DFT results

We ran r²SCAN on NaBiPd2F8 (I422) and found that its number of 2p electrons per fluorine atom in filled states is 5.6 and its F 2p-band center vs. VBM (occupied states) is -4.59 eV. We ran r²SCAN on tetragonal Zn₄AuZr₅ (P4/mmm, tetragonal) and found that its number of 4d electrons per zirconium atom in filled states is 3.4, its occupied Zr 4d band center relative to the Fermi level is -1.85 eV, its number of 5d electrons per gold atom in filled states is 9.5, its occupied Au 5d band center relative to the Fermi level is -5.19 eV, its number of 3d electrons per zinc atom in filled states is 9.9 and its occupied Zn 3d band center relative to the Fermi level is -7.38 eV. We ran r²SCAN on CaZnGe2O6 (C2/c) and found that its number of 2p electrons per oxygen atom in filled states is 5.2 and its O 2p-band center vs. VBM (occupied states) is -1.99 eV. We ran r2SCAN+rVV10 on tetragonal GaSr₂BaO (P4/mmm, tetragonal) and found that its number of 2p electrons per oxygen atom in filled states is 5.4 and its occupied O 2p band center relative to the Fermi level is -4.20 eV.